First-principles data

crystal; system; functional; remark; result
a free-standing (101) film of 6 cation layers cut from tetragonal (P42/nmc) Hf0.5Zr0.5O2; indexed on a 3.6 × 3.6 × 5.2 Å cell, Hf and Zr in alternate planes, bare, doped with 1 Si for Hf per 45 Å² cell, dopants in the second cation layer; r2SCAN on r2SCAN+rVV10 geometries; not checked against measurements; "Si substitution energy referenced to α-cristobalite (taken up) and monoclinic HfO2 (given off) 0.734 eV per Si; E_vac offset change vs. undoped film (dopant-side face − far face) 0.18 eV"
m-HfO2 (-111) slab in vacuum (P21/c, 6 cation layers); bare, doped with 1 Si for Hf per 44 Å² cell, dopants in the outermost cation layer; LDA on r2SCAN+rVV10 geometries; not checked against measurements; "Si substitution energy referenced to α-cristobalite (taken up) and monoclinic HfO2 (given off) 0.935 eV per Si; E_vac offset change vs. undoped film (dopant-side face − far face) 0.70 eV"
slab model of the tetragonal ZrO2 (101) surface (P42/nmc, free-standing, 6 cation layers); indexed on a 3.6 × 3.6 × 5.2 Å cell, bare, doped with 1 Si for Zr per 45 Å² cell, dopants in the second cation layer; LDA on r2SCAN+rVV10 geometries; not checked against measurements; "Si substitution energy referenced to α-cristobalite (taken up) and monoclinic ZrO2 (given off) 0.636 eV per Si; E_vac offset change vs. undoped film (dopant-side face − far face) 0.11 eV"